Simulation summary

Crystal & Functional & Remark & E(substitutional Cl) − E(most stable Cl state there) [eV] & Relative energy of the substitutional Cl–vacancy pair on Cu sites, referenced to the most stable Cl state there [eV] & Energy penalty for Cl as an interstitial or interstitialcy relative to its most stable state there [eV] \\
\hline
Cl diffusion along the Σ19 (331)[1-10] symmetric tilt grain boundary in fcc Cu & RPBE & the same calculation in r2SCAN missed its lab check & 0.00 & 0.11 & 0.60 \\